Calculated properties

According to DFT (r2SCAN), Y6GeP2Se3 (P-1) has a density of states within about 0.4 eV of the Fermi level of 0.275 states/eV per atom.

According to PET-MAD-S 1.6 (machine-learned potential), the Al_Pd defect (site 1 of 4) in keithconnite (Pd20Te7) (1 in 20) has a substitution energy of -0.8 eV.

At the optB86b-vdW level, ScPt2Sn (P6_3/mmc) shows a density of states within about 0.4 eV of the Fermi level of 0.431 states/eV per atom.

According to PET-OMAD-S+D3(BJ) (machine-learned potential), Ag3AuSn2S4Te2 (P1) has a volume of 24 Å³ per atom.